Simulation summary

According to DFT (PBEsol), Ba₄SiGeS₄Se₄ in Pm, #6 (+0.75% uniaxial strain parallel to [010]) has a static εr of 12.7.
According to DFT-LDA, RhIr₃YCa in R3m, #160 (remark: doubtful: it includes the strain energy of another functional's geometry) has a ΔEf of -0.63 eV per atom.